Q: What does PBEsol on HSE06 geometries give for a pair made of a carbon dopant on an oxygen site and a fluorine dopant on an oxygen site in HfO2 (space group Pca21) (charge 0, spin 1/2, on the O site with 3 Hf at a mean 2.10 Å and the O site with 4 Hf at a mean 2.18 Å, about C1 symmetry, nucleus: O with 4 Hf at 2.12 to 2.25 Å, 2.56 Å from the atom with the most spin) (remark: this charge is never the stable one; the electron may be partly the host's own)?
A: The isotropic ¹⁷O hyperfine coupling a is -24.2 MHz, the axial ¹⁷O hyperfine coupling b (A∥ = a + 2b) is -10.0 MHz, the quadrupole coupling eQVzz/h of ¹⁷O is -1.12 MHz and the net spin on the atom (in its Voronoi cell) is 0.067 electrons.

Q: What does HSE give for the SiO2/4H-SiC(1-100) interface with one nearby C atom replaced by Si (site coordinated to 4 Si in the 4H-SiC layer, at a distance of 1.0 Å from interface 2) (remark: one site in one model)?
A: The net spin moment (charge state +1) is 1 μB, the length of the Si atom's shortest bond, to Si (charge state +1) is 2.180 Å, the intrinsic atomic orbital (IAO) charge of the Si atom (charge state +1) is -0.20 e and the largest Hirshfeld spin of one atom, on Si (charge state +1) is 0.24 μB.

Q: What does rev-vdW-DF2 give for the reaction AlH(CH3)2* + Ti(CH3)Cl3* → AlH(CH3)2Cl* + Ti(CH3)Cl2* on the Al-terminated Al3Ti(110) surface?
A: The Ti-Cl distance in the transition state (breaking bond) is 3.48 Å, the Al-Cl distance in the transition state (forming bond) is 3.15 Å, the magnitude of the transition state's imaginary frequency (rigid slab) is 57 cm-1, the net Bader charge on the adsorbate in the transition state is -2.29 e and the zero-point correction to the forward barrier is -0.03 eV.

Task: estimate the r2SCAN+rVV10 result for an adsorbed Ni monomer on ML 1T-SnS2.
Answer: distance to the nearest S atom (at its lowest site) 2.15 Å, height above the clean surface's outermost atom (at its lowest site) 0.02 Å, Bader charge (at its lowest site) 0.32 e and magnitude of its Hirshfeld spin moment (at its lowest site) 0.00 μB

Task: estimate the PBE0-D3(BJ)//ωB97X-D3(BJ) result for the product complex of the gas-phase silylation Hf(N(CH3)2)3Cp + SiH4 → Hf(N(CH3)2)2(SiH3)Cp + HN(CH3)2 (singlet) (remark: not checked against measurements).
Answer: enthalpy at 298 K relative to the separated reactants 27.3 kJ/mol

Task: estimate the PBEsol on HSE06 geometries result for a lithium dopant on an aluminum site in alpha-Al2O3 (space group R-3c) (charge -1, spin 1/2, about C1 symmetry, nucleus: O with 4 Al at 1.87 to 2.01 Å, 2.49 Å from the atom with the most spin).
Answer: isotropic ¹⁷O hyperfine coupling a -10.9 MHz, axial ¹⁷O hyperfine coupling b (A∥ = a + 2b) -22.5 MHz, quadrupole coupling eQVzz/h of ¹⁷O -0.99 MHz and net spin on the atom (in its Voronoi cell) 0.137 electrons

Q: What does r²SCAN give for Ar bound to the Zr vacancy in ZrSi2 (space group Cmcm) (Ar coordinated by 10 Si) (remark: not checked against measurements)?
A: The binding energy of interstitial Ar to the vacancy (positive if they attract, without zero-point energy) is 3.35 eV and the binding energy of interstitial Ar to the vacancy (positive if they attract, with zero-point energy) is 3.35 eV.

Task: estimate the ωB97M-V/SMD//B3LYP-D4 result for the second intermediate in the aqueous cleavage of the Si-N bond of SiF-NH at a corner of the cage Si4(NH)6, whose other corners bear H (a cluster model of silicon nitride) by water (helped by H3PO4) (3 further explicit waters, etchant at 1 mol/L, associative path; at this point: adduct).
Answer: Si-N Wiberg bond order (bond to the leaving group) 0.68

Task: estimate the ωB97M-V//ωB97X-D3(BJ) result for gaseous MoCl4(thf) (name: tetrachloro(tetrahydrofuran)molybdenum) (remark: not checked against measurements).
Answer: adiabatic ionization energy 8.21 eV

Q: What does binary-encounter-Bethe (BEB) theory on G0W0 levels//ωB97X-D3(BJ) give for gaseous TeI3 (name: tellurium triiodide) (remark: not checked against measurements)?
A: The total electron-impact ionization cross section at 10 eV is 0.712 Å², the total electron-impact ionization cross section at 12 eV is 3.49 Å², the total electron-impact ionization cross section at 15 eV is 8.14 Å², the total electron-impact ionization cross section at 20 eV is 13.8 Å², the total electron-impact ionization cross section at 30 eV is 20.0 Å² and the total electron-impact ionization cross section at 50 eV is 22.8 Å².

Task: estimate the PBEsol + non-self-consistent spin-orbit coupling on rescaled r2SCAN geometries result for a substrate-free layer, 1.09 nm thick, parallel to the (112) plane of NbP (space group I41md) (asymmetric slab of 10 atomic layers, ordered F adlayer of 3.4 atoms/nm² on the Nb-terminated top surface, T = 300 K, transport along [11-1]) (remark: not checked against measurements; functionals differ widely on its moments).
Answer: ballistic conductance per width 2.67 G₀/nm, ballistic conductance per cross-sectional area 0.191 ×10¹⁵ S/m², ratio to the bulk's ballistic conductance per area 5.41, ratio to the bulk's conductivity (at the same constant relaxation time) 3.33 and ratio to the clean film's ballistic conductance (along the same crystal direction) 1.15

Task: estimate the r2SCAN ΔSCF on r2SCAN+rVV10 geometries result for a C atom (bonded to H, N and C; one of 2 alike) of intact adsorbed pyridine on hydroxylated (001) face of anatase-phase TiO2 bearing 4.7 terminal OH groups per square nanometer (adsorption density 0.78 nm⁻²) (remark: not checked against measurements; the real surface's full reconstruction is left out).
Answer: core-level C 1s binding-energy shift (relative to C bonded to H, N and C in gaseous pyridine) -0.11 eV, initial-state part of the C 1s shift (relative to C bonded to H, N and C in gaseous pyridine) 1.21 eV and final-state (screening) part of the C 1s shift (relative to C bonded to H, N and C in gaseous pyridine) -1.32 eV